Crystal	Space group	Case	Theory	avg. screening shift (P 2p3/2) [eV]
CaCu$_{2}$P$_{2}$	I4/mmm	element: P	r²SCAN	-0.05